First-principles data

Formula  Space group  System  Method  Remark  Result
beta-Si3N4  P63/m  P on Si's site next to a vacancy of N, in its lowest form at each charge  HSE06  not checked against measurements  variation in defect formation energy with Fermi level at the top of the valence band, charge state +2, isotropic volume change of -1.5% -54 meV; variation in defect formation energy with Fermi level at the top of the valence band, charge state +2, isotropic volume change of +1.5% 35 meV; change in defect formation energy at -2% biaxial strain in the (001) plane for charge state +2, with the Fermi level at the VBM 84 meV; change in defect formation energy at +2% biaxial strain in the (001) plane for charge state +2, with the Fermi level at the VBM -244 meV; formation enthalpy change of the defect in charge state +2 with uniaxial loading along [100] to -1% strain, preferred orientation, Fermi energy at the valence-band edge -72 meV; formation enthalpy change of the defect in charge state +2 with uniaxial loading along [100] to +1% strain, preferred orientation, Fermi energy at the valence-band edge -83 meV
monoclinic HfO2  -  carbon–lithium complex (C_O–Li_i), in its lowest form at each charge  HSE06  not checked against measurements  variation in defect formation energy with Fermi level at the top of the valence band, charge state +1, isotropic volume change of -1.5% 181 meV; variation in defect formation energy with Fermi level at the top of the valence band, charge state +1, isotropic volume change of +1.5% -200 meV; change in defect formation energy at -2% biaxial strain in the (001) plane for charge state +1, with the Fermi level at the VBM -4 meV; change in defect formation energy at +2% biaxial strain in the (001) plane for charge state +1, with the Fermi level at the VBM -121 meV; formation energy relative to the unstrained crystal at -1% strain under [100] uniaxial stress, charge +1, Fermi energy at the valence band edge -28 meV; formation energy relative to the unstrained crystal at +1% strain under [100] uniaxial stress, charge +1, Fermi energy at the valence band edge 26 meV